Calculated properties

According to PBEsol on HSE06 geometries, Ga on Sn's site next to Sb on Sn's site in rutile SnO2 (space group P42/mnm) (charge +1, spin 1/2, about Cs symmetry, nucleus: Sb with 6 O at 1.97 to 2.01 Å, part of the defect, 4.88 Å from the atom with the most spin) (remark: the isotropic part lacks core polarization; in a test radical the isotropic part was over 25% off the all-electron value) has an isotropic ¹²¹Sb hyperfine coupling constant of -6.56 MHz and an anisotropic ¹²¹Sb hyperfine constant b (A∥ = a + 2b) of 0.13 MHz.